First-principles data

With PET-OMat-S (machine-learned potential), we obtain for orthorhombic Ir2PtRh (Pmm2, #25) a lowest optical phonon frequency at Γ (imaginary shown as negative) of 97.22 1/cm. Calculations on B2NP (P-4m2) with AM05 yield a lowest optical phonon frequency at Γ (imaginary shown as negative) of 397.7 1/cm. Calculations on rhombohedral Cd3MgSeTe3 (R3m, #160) ([11-20], [0001] shear strain component = +2.4%) with r²SCAN yield a lowest optical phonon frequency at Γ (imaginary shown as negative) of 24.08 1/cm. Calculations on tetragonal Mo5Ta2 (I4/mmm, #139) with r²SCAN yield a lowest optical phonon frequency at Γ (imaginary shown as negative) of 75.40 1/cm. With HSE06, we obtain for rhombohedral Al3O8ScZn2 (R-3m, #166) (fixed Zn2ScGa3O8 cell) a lowest optical phonon frequency at Γ (imaginary shown as negative) of 153.9 1/cm. Calculations on tetragonal Cd2STe (I-42d, #122) with r²SCAN yield a lowest optical phonon frequency at Γ (imaginary shown as negative) of 41.56 1/cm. With HSE06, we obtain for tetragonal Pt4Ti3 (I4/mmm, #139) (uniaxial strain ∥ [100]: -0.8%) a lowest optical phonon frequency at Γ (imaginary shown as negative) of 66.03 1/cm. Calculations on tetragonal platinous sulfide (P4_2/m, #84) with HSE06 yield a lowest optical phonon frequency at Γ (imaginary shown as negative) of 85.44 1/cm. Calculations on tetragonal Al5RuTi (P4/mmm, #123) with HSE06 yield a lowest optical phonon frequency at Γ (imaginary shown as negative) of 173.8 1/cm. Calculations on Cu2AgAu (P2/m) with PBEsol yield a lowest optical phonon frequency at Γ (imaginary shown as negative) of 35.75 1/cm. With r²SCAN, we obtain for cubic AlCoIrTi (F-43m, #216) a lowest optical phonon frequency at Γ (imaginary shown as negative) of 191.9 1/cm. Calculations on trigonal CoO2Se2Sr2Zn (P3m1, #156) (under uniaxial strain of -1.5% in the [11-20] direction, other dimensions fixed) with r²SCAN (remark: not the ground state) yield a lowest optical phonon frequency at Γ (imaginary shown as negative) of 59.24 1/cm. Calculations on orthorhombic Ba2Pd3 (Immm, #71) (fixed Sr2Pd3 cell) with r²SCAN yield a lowest optical phonon frequency at Γ (imaginary shown as negative) of 70.12 1/cm. Calculations on In4AsSb3 (Pmm2) with LDA yield a lowest optical phonon frequency at Γ (imaginary shown as negative) of 37.58 1/cm. With r²SCAN, we obtain for tetragonal Au2Hf (I4/mmm, #139) a lowest optical phonon frequency at Γ (imaginary shown as negative) of 93.98 1/cm. With PBEsol, we obtain for cubic AlCoMn2 (F-43m, #216) ((110) plane strained biaxially by -1.5%) (remark: doubtful) a lowest optical phonon frequency at Γ (imaginary shown as negative) of 257.5 1/cm. Calculations on monoclinic Br4CsInRb2 (P2/m, #10) with PET-MAD-S 1.6 (machine-learned potential) yield a lowest optical phonon frequency at Γ (imaginary shown as negative) of -30.61 1/cm. With AM05, we obtain for orthorhombic Al2AsGaInSb3 (Amm2, #38) a lowest optical phonon frequency at Γ (imaginary shown as negative) of 30.80 1/cm. Calculations on tetragonal AgCu6Ir (P4/mmm, #123) with PET-MAD-S 1.6 (machine-learned potential) yield a lowest optical phonon frequency at Γ (imaginary shown as negative) of 96.60 1/cm. With PBEsol, we obtain for tetragonal CdIr5 (P4/mmm, #123) (fixed Pt5Cd cell) a lowest optical phonon frequency at Γ (imaginary shown as negative) of 59.53 1/cm. Calculations on tetragonal As4BePb2Zn (I-42m, #121) with r²SCAN (remark: metallic, and in good metals electrons carry most of the heat; the lattice part leaves out scattering by electrons, so may be too high) yield a lowest optical phonon frequency at Γ (imaginary shown as negative) of 57.51 1/cm, a lattice thermal conductivity (κxx + κyy + κzz)/3 at 300 K of 13.13 W m-1 K-1, a phonon thermal conductivity κph in the plane normal to c at 300 K of 14.17 W m-1 K-1, a lattice thermal conductivity κL along c at 300 K of 11.04 W m-1 K-1 and an orientation-averaged phonon thermal conductivity at 300 K for isotopically pure material of 13.29 W m-1 K-1. Calculations on AuInS2 (P42/m) with MACE-MPA-0 (machine-learned potential) yield a lowest optical phonon frequency at Γ (imaginary shown as negative) of 48.03 1/cm. Calculations on FeB-type titanium monosilicide (Pnma, #62) with r²SCAN yield a lowest optical phonon frequency at Γ (imaginary shown as negative) of 174.0 1/cm. Calculations on monoclinic gadolinium orthotantalate (P2/c, #13) ((001) plane strained biaxially by -2%) with PET-OMat-S (machine-learned potential) yield a lowest optical phonon frequency at Γ (imaginary shown as negative) of 104.5 1/cm. Calculations on CoPt2Cu (P4/mmm) with SevenNet-0 (machine-learned potential) yield a lowest optical phonon frequency at Γ (imaginary shown as negative) of 59.71 1/cm. With r²SCAN, we obtain for orthorhombic N3PZn2 (Cmc2_1, #36) a lowest optical phonon frequency at Γ (imaginary shown as negative) of 130.8 1/cm, a ⟨ε∞⟩ of 5.020 and a static refractive index n(0) averaged over directions of 2.241. Calculations on orthorhombic C2Ta2Zr (Immm, #71) with HSE06 yield a lowest optical phonon frequency at Γ (imaginary shown as negative) of 158.7 1/cm. With PET-OMAD-S (machine-learned potential), we obtain for YZn2Ge (P4/mmm) (+2.4% biaxial strain in the (001) plane) a lowest optical phonon frequency at Γ (imaginary shown as negative) of 34.93 1/cm. Calculations on orthorhombic Au2CuPd6Zn3 (Cmmm, #65) (at p = 20 GPa) with HSE06 yield a lowest optical phonon frequency at Γ (imaginary shown as negative) of 87.71 1/cm. With PBEsol, we obtain for orthorhombic AtCl2Li3 (Imm2, #44) ((001) plane strained biaxially by +2.4%) a lowest optical phonon frequency at Γ (imaginary shown as negative) of 60.84 1/cm, a ⟨ε∞⟩ of 3.182 and a static refractive index n(0) averaged over directions of 1.784. With r²SCAN, we obtain for K2ClBr (P4/mmm) a lowest optical phonon frequency at Γ (imaginary shown as negative) of 48.52 1/cm. Calculations on trigonal AlAuCu (P3m1, #156) with PBEsol yield a lowest optical phonon frequency at Γ (imaginary shown as negative) of 84.32 1/cm.